Relaxed structures from a DFT study of the aqueous cleavage of the Si-O bond of Si(OH)2-O in the ring Si(OH)2O(SiH2O)3 (a cluster model of SiO2) by OH⁻ with N(CH3)4⁺; 3 further explicit waters, its parts already together

They can include metastable forms and fragments. Learned potentials proposed many of the starting structures.

The reactants' complex (4 C, 27 H, 1 N, 10 O and 4 Si atoms, singlet), relaxed in B3LYP-D4 in a continuum of water:
46
pbc="F F F"
O -2.722 -1.869 -1.178
Si -2.028 -0.602 -0.536
O -1.333 0.432 -1.613
O -3.074 0.345 0.328
Si -3.196 1.705 1.218
O -1.998 1.77 2.339
Si -1.178 1.075 3.572
O -0.525 -0.349 3.101
Si -0.466 -1.582 2.017
O -0.838 -1.04 0.534
O -1.274 -4.055 -1.007
C 0.955 2.522 0.248
N 2.226 1.728 0.215
C 3.335 2.58 -0.324
C 2.57 1.281 1.603
C 2.044 0.528 -0.667
O 1.117 -2.892 -1.628
O 0.061 -1.057 -3.448
O -2.466 -2.162 -3.788
H -1.863 -3.235 -1.021
H -1.331 -4.399 -0.104
H -4.505 1.684 1.903
H -3.049 2.901 0.362
H -2.102 0.822 4.698
H -0.083 1.986 3.955
H 0.92 -2.091 2.001
H -1.42 -2.628 2.448
H -2.612 -2.068 -2.795
H 0.158 1.887 0.645
H 0.714 2.838 -0.774
H 1.106 3.394 0.895
H 3.457 3.449 0.333
H 3.066 2.9 -1.337
H 4.254 1.982 -0.343
H 3.496 0.695 1.561
H 2.705 2.169 2.232
H 1.749 0.668 1.987
H 1.81 0.873 -1.68
H 2.975 -0.05 -0.663
H 1.215 -0.07 -0.273
H 1.391 -2.385 -0.849
H 0.278 -3.344 -1.349
H -0.771 -1.513 -3.716
H 0.5 -1.699 -2.84
H -0.771 -0.007 -2.301
H -2.497 -3.114 -3.961

The products' complex (4 C, 27 H, 1 N, 10 O and 4 Si atoms, singlet), relaxed in B3LYP-D4 in a continuum of water:
46
pbc="F F F"
O -3.452 1.816 0.461
Si -1.968 1.186 0.718
O -0.878 1.882 -0.289
O -2.009 -0.408 0.316
Si -2.229 -1.929 0.859
O -1.042 -2.354 1.901
Si -0.281 -2.167 3.34
O 1.001 -1.178 3.184
Si 1.669 0.303 3.548
O 0.822 1.531 2.978
O -1.554 1.926 -2.941
C 0.321 -1.256 -2.139
N 1.667 -0.909 -1.576
C 2.067 0.458 -2.046
C 1.602 -0.927 -0.078
C 2.677 -1.912 -2.043
O -4.17 1.602 -2.147
O 1.394 2.724 0.751
O -1.614 1.395 2.28
H -3.804 1.731 -0.463
H -0.01 2.239 0.067
H -3.533 -2.029 1.554
H -2.158 -2.842 -0.297
H -1.238 -1.613 4.325
H 0.203 -3.502 3.748
H 3.04 0.242 2.968
H 1.787 0.337 5.035
H -1.397 2.807 -3.312
H 0.054 -2.263 -1.8
H -0.407 -0.526 -1.771
H 0.383 -1.223 -3.233
H 3.045 0.701 -1.614
H 1.312 1.175 -1.709
H 2.123 0.446 -3.14
H 2.595 -0.683 0.316
H 1.295 -1.927 0.245
H 0.87 -0.183 0.247
H 2.372 -2.904 -1.688
H 2.708 -1.892 -3.139
H 3.655 -1.641 -1.628
H -1.206 1.969 -2.017
H -4.461 0.709 -2.388
H -3.268 1.697 -2.545
H 1.248 2.289 1.657
H 1.398 3.678 0.92
H -0.628 1.427 2.585

An intermediate (4 C, 27 H, 1 N, 10 O and 4 Si atoms, singlet), relaxed in B3LYP-D4 in a continuum of water:
46
pbc="F F F"
O 1.98 -2.845 1.004
Si 1.406 -1.291 0.647
O 1.8 0.053 1.583
O 2.903 -0.99 -0.316
Si 4.042 0.163 -0.293
O 3.435 1.629 -0.757
Si 2.045 2.39 -1.158
O 0.984 1.344 -1.836
Si 0.557 -0.222 -2.106
O 0.448 -1.048 -0.712
O -1.958 -3.048 0.319
C -1.381 1.933 1.621
N -2.508 1.835 0.638
C -3.758 2.388 1.252
C -2.725 0.397 0.271
C -2.165 2.621 -0.591
O 0.237 -4.822 -0.01
O -0.059 -1.634 1.571
O 3.401 -2.999 -2.15
H 2.872 -3.003 0.663
H 1.13 0.252 2.251
H 5.077 -0.202 -1.289
H 4.673 0.34 1.034
H 2.365 3.435 -2.152
H 1.426 2.98 0.047
H -0.787 -0.198 -2.718
H 1.536 -0.828 -3.034
H -2.165 -2.593 -0.51
H -1.642 1.347 2.51
H -0.477 1.531 1.154
H -1.239 2.988 1.884
H -3.584 3.439 1.512
H -4.571 2.305 0.52
H -3.992 1.805 2.15
H -1.794 -0.002 -0.142
H -3.531 0.345 -0.47
H -2.999 -0.155 1.177
H -1.247 2.209 -1.024
H -2.013 3.668 -0.303
H -2.995 2.536 -1.302
H -0.603 -4.315 0.023
H 0.892 -4.186 0.352
H -1.281 -2.467 0.766
H 0.112 -2.076 2.414
H 3.206 -2.263 -1.523
H 2.946 -2.745 -2.966
